a-InZnO (In:Zn = 1:1), Zn atom (bonded to 4 O; 2.42 Å from the defect) at an O vacancy holding one H (charge +1; as H on metal; the missing O was bonded to 1 In and 3 Zn; nearest metals Zn at 1.7 Å, In at 2.2 Å, Zn at 2.4 Å, Zn at 2.5 Å and In at 3.3 Å); HSE06 on r2SCAN geometries (remark: such values missed their lab check; a learned potential made the glass); ⁶⁷Zn quadrupolar coupling constant C_Q -16.1 MHz